{"formula": "TiVFe2", "sg": "P4/mmm", "xc": "GGA-PBEsol", "volume [Å³ per atom]": 11.9}